First-principles data

## 4H-SiC in P63mc, Os on Si's site, 4H polytype, charge -1, spin 1/2, on the hexagonal site of Si, about Cs symmetry, nucleus: C with 3 Si at 1.85 to 1.88 Å and 1 Os at 2.00 Å, 2.0 Å from the atom with the most spin, mean of 2 alike
PBEsol on HSE06 geometries results
A$_{iso}$(¹³C): -5.29 MHz
dipolar ¹³C hyperfine coupling constant T (A∥ = a$_{iso}$ + 2T): 3.03 MHz
net spin within the atom's Voronoi cell: 0.041 electrons

## cubic diamond (C), Cd$_{C}$, charge 0, spin 1, about C3v symmetry, nucleus: C with 4 C at 1.51 to 1.55 Å, 2.28 Å from the atom with the most spin, mean of 3 alike
r²SCAN on HSE06 geometries results
remark: in a test radical the isotropic part was over 25% off the all-electron value
A$_{iso}$(¹³C): 13.6 MHz
dipolar ¹³C hyperfine coupling constant T (A∥ = a$_{iso}$ + 2T): 2.00 MHz